Calculated properties

r2SCAN run on monoclinic Si6GeCSn4 [C2, no. 5], +2.4% biaxial strain in the (001) plane finished: maximum first-shell Sn–neighbour separation r_max = 2.639 Å, lattice strain perpendicular to the (001) planes = -2.058 %
r2SCAN run on orthorhombic PbSn3Rh2 [Fmm2, no. 42] finished: maximum first-shell Sn–neighbour separation r_max = 3.626 Å